Computed values

r2SCAN with spin–orbit coupling run on BiAsSe3 (P2_1/m), negative charge carriers (e⁻) (remark: The undoped crystal's own electrons and holes change the coefficient by 10 μV/K or more up to 10¹⁹ per cm³ at 600 K and up to 10²⁰ at 900 K, and the second set's often at heavier doping and lower temperature too. Those values hang on the gap, and on giving electrons and holes the same relaxation time. r2SCAN usually makes a gap too narrow. HSE06 gives these bands a gap of 0.67 eV) finished: S at carrier concentration 1e+18 cm⁻³ and T = 900 K = -5 uV/K
r²SCAN run on Ta6FeIn (Pm-3) finished: TN = 210 K, molecular-field ordering temperature = 333 K, Weiss temperature θW = -389 K, width of the magnon spectrum = 77 meV, largest spin-wave velocity = 24 km/s
r2SCAN+rVV10 run on alpha-hydrogen iodate finished: √⟨u²⟩ per Cartesian component for H at 0 K = 0.136 Å, √⟨u²⟩ per Cartesian component for I at 0 K = 0.036 Å, √⟨u²⟩ per Cartesian component for O at 0 K = 0.065 Å
r2SCAN+rVV10 run on tetragonal Pb2ZrTiO6 (100) [perovskite (110)] with a hexagonal Nb3S4 (10-10) overlayer finished: interfacial dipole = -0.22 eV